First-principles data

Within r²SCAN, with faces that a learned potential relaxed and DFT didn't, Nb2Si [I4/mcm] is found to have an E_f (5 nm NP, from slabs relaxed by MLIP, not DFT) of -0.272 eV/atom.